Calculated properties

Within PBEsol, the amorphous phase of Ti30Si45O25 (melt-quench model) (remark: its elements have begun to separate, so it may depend on the cell's size; a learned potential made the glass) is found to have a typical dNN(O–O) of 2.56 Å, an O-to-closest-Ti separation (typ.) of 1.91 Å, an O-to-closest-Si separation (typ.) of 2.98 Å, a typical dNN(Ti–Ti) of 2.93 Å, a Ti-to-closest-Si separation (typ.) of 2.57 Å and a typical dNN(Si–Si) of 2.38 Å.
Randomly placed interstitial O atoms in cubic trinickel aluminide (Pm-3m, #221) (concentration of 5.8 per 100 lattice sites, magnetic moments initialized parallel) was studied in PBEsol, where its typical nearest-neighbor distance d(O–O) equals 2.89 Å, its typical dNN(O→Al) equals 1.92 Å, its typical dNN(O→Ni) equals 1.89 Å, its typical nearest-neighbor distance d(Al–Al) equals 3.42 Å, its typical dNN(Al→Ni) equals 2.42 Å and its typical nearest-neighbor distance d(Ni–Ni) equals 2.45 Å.